{"formula": "ordered Mg₀.₇₅Cd₀.₂₅Te", "sg": "P4̄3m", "case": "Mo dopant on a Cd site (Mo_Cd), ordered alloy", "xc": "r2SCAN+rVV10", "Bader charge on Mo for defect charge state q = +2 [e]": 0.96, "Bader charge on Mo for defect charge state q = +1 [e]": 0.93, "Bader charge on Mo for defect charge state q = -1 [e]": 0.53}